Computed values

When the band of the antisymmetric C-H stretch of CH3 bonded to N (the higher in wavenumber of 2 such; 4 modes per cell) at the reacting site after the step O-H* + SiMe2(NMe2)2 → O-SiMe(NMe2)2* + CH4 on a-SiO2 (4.1 OH/nm²) (1.5 nm² cell) is calculated with rev-vdW-DF2 (remark: not checked against measurements; one small patch, and a learned potential made the glass; the product may have lower forms), the infrared intensity (per cell, field normal to the surface) is 5.0 km/mol. We ran harmonic transition-state theory on optB88-vdW//rev-vdW-DF2 on the surface reaction CO2* → CO* + O* on the Ni-terminated δ-Ni2Si(100) surface (axes b < a < c) (remark: the same calculation in rev-vdW-DF2 missed its lab check on barriers) and found that its log10 of the forward rate constant in s⁻¹ (200 °C) is 8.5, its log10 of the forward rate constant in s⁻¹ (300 °C) is 9.3, its log10 of the forward rate constant in s⁻¹ (400 °C) is 9.8, its log10 of the backward rate constant in s⁻¹ (300 °C, per site at unit coverages) is -0.3 and its log10 of the reaction probability per collision from the gas (300 °C) is -3.5.